## reaction Rh(acac)(cod)* → Rh(cod)* + acac* on Rh(111) precovered with 2.5 CH3 per nm², 1.57 nm² cell, acac: acetylacetonate, cod: 1,5-cyclooctadiene
harmonic transition-state theory on r²SCAN+rVV10//rev-vdW-DF2 results
remark: the same calculation in rev-vdW-DF2 missed its lab check on clean surfaces' barriers; the layer rearranges into a higher form than its reference, and a lower one may exist; the search may have missed a lower arrangement of the layer; DFT didn't follow the whole path; the slab's lower magnetic state isn't used; may be too fast, as any rise to the separated fragments isn't counted
log10(k_f/s⁻¹) at 200 °C: 7.4
log10(k_f/s⁻¹) at 300 °C: 8.5
log10(k_f/s⁻¹) at 400 °C: 9.3